Calculated properties

Compound  Space group  System  Theory  Remark  Result
MgLa₃O  Pm3̄m  -  PBEsol  -  lowest Γ-point phonon frequency excluding acoustic modes (imaginary reported as negative) 76.06 cm⁻¹
Mg₂PdAl  P4/mmm  -  SevenNet-0 (machine-learned potential)  -  bulk modulus B 92 GPa
Ba₂Au₂Zn  C2/m  (001)-plane biaxial strain: -0.8%  WC  -  electronic density of states near the Fermi level (within about 0.2 eV) 0.630 states/eV per atom
MnCrF₆  R3̄  -  r2SCAN  doubtful  a 4.968 angstrom